HSE06 on r2SCAN+rVV10 geometries run on 4-layer GaS with AbbA CaaC AccA CaaC stacking, sites lettered from the bottom, anions in capitals (remark: not checked against measurements) finished: proportion of the conduction-band-edge state localised in layer 1 from the bottom = 6 %, proportion of the conduction-band-edge state localised in layer 2 from the bottom = 33 %, proportion of the conduction-band-edge state localised in layer 3 from the bottom = 44 %, proportion of the conduction-band-edge state localised in layer 4 from the bottom = 17 %